rev-vdW-DF2 gives the reaction MoF6* + Si* → MoF5* + SiF* on Si-terminated tetragonal MoSi2(112) (remark: this method missed its lab check; the surface itself rearranges; a lower path, on which other bonds change too, may exist; only an estimate, as no saddle converged) an E_act vs. separately adsorbed reactants of 2.42 eV.
CCSD(T)//ωB97X-D3(BJ) gives the SO + Cl⁺ + 2e⁻ channel in the electron ionization of gas-phase SOCl (remark: not checked against measurements) a thermochemical threshold at 0 K of 15.16 eV.
HSE06 gives the oxygen vacancy near the interface between nitrided SiO2 and the polar faces of 4H-SiC (3.9 Å into the amorphous SiO2 from interface 1, the Si face, (0001), of 4H-SiC against nitrided SiO2, at a site bonded to 2 Si, Fermi level at the VBM of 4H-SiC, against O2 molecules) (remark: one site in one model; not converged with the cell's size; not checked against measurements) a formation energy (q = +2) of 5.19 eV.
HSE06 predicts that Li_Zn-F_O in IGZO (P2/m) (Ga and Zn ordered in rows, charge +1, spin 1/2, on the O site with 3 In and 1 Zn at a mean 2.12 Å, about Cs symmetry, nucleus: O with 2 Ga at 1.97 Å and 1 Li at 2.13 Å, with the most spin) has a net p-electron spin within the atom's projector augmented-wave sphere of 0.660 electrons.